Calculated properties

- Zr4N5 in I4/m, (100) surface, 10.8 Å film: MACE-MPA-0 (machine-learned potential) surface energy per unit area 1.58 J/m2